Computed values

According to transition-state theory on HSE06-D3(BJ)//r2SCAN+rVV10, the reaction HfCp(NMe2)3 → Hf(C5H5)(NMe2)2* + NMe2* (with further changes of bonds; HfCp(NMe2)3 = (cyclopentadienyl)tris(dimethylamido)hafnium) on Cu2O(100) with 5.6 bridging OH per nm² (a model of copper's native oxide) (1.43 nm² cell, gas at 10 Pa) (remark: r2SCAN+rVV10 missed its lab check on sticking probabilities; a lower path may exist; with estimated vibrations) has a log10 of the first-order rate constant for reaction of the adsorbed species, in s⁻¹, at 250 °C of 4.5.
According to r2SCAN+rVV10, trifluoroacetylacetone (enol) adsorbed on α-cristobalite SiO2(101) with 2.4 OSiMe3 and 2.4 OH per nm² (adsorbed as the whole molecule, 0.61 per square nanometre) (remark: distant slab atoms move, so it may depend on the cell's size; one of several forms of this termination; at best metastable, as a reacted form is lower in r2SCAN+rVV10) has a closest H···O hydrogen-bonding contact, surface O-H as donor of 1.74 Å, a maximum adsorption-induced C–C bond length change of -0.016 Å and a largest change in C-O bond length on adsorption of 0.013 Å.
At the r2SCAN level, an O atom (bonded to 1 In and 2 Ga; 2.96 Å from the defect) at interstitial H (charge -1; as H on metal; nearest metals In at 1.8 Å, In at 1.9 Å, Ga at 3.1 Å, In at 3.2 Å and In at 3.4 Å) in indium gallium oxide (amorphous, 3 In per 1 Ga) (remark: such values missed their lab check; a learned potential made the glass; usually not the lowest form at this charge; includes a lasting rearrangement of the glass) shows a C_Q (e²qQ/h) of ¹⁷O of 5.86 MHz and a quadrupolar asymmetry of 0.11.
At the PBEsol on HSE06 geometries level, the complex formed by an O vacancy and an O vacancy in hexagonal lanthana [P-3m1, trigonal] (charge -3, spin 3/2, on the O site with 4 La at a mean 2.39 Å and the O site with 4 La at a mean 2.39 Å, about C2h symmetry, nucleus: O with 4 La at 2.33 to 2.44 Å, 4.6 Å from the atom with the most spin, mean of 4 alike) (remark: the ground state is unsure) shows a ¹⁷O hyperfine coupling (Axx + Ayy + Azz)/3 of -0.15 MHz, an anisotropic part b of the ¹⁷O hyperfine interaction (A∥ = a_iso + 2b) of -0.44 MHz and a N↑ − N↓ in the atom's Voronoi cell of 0.035 electrons.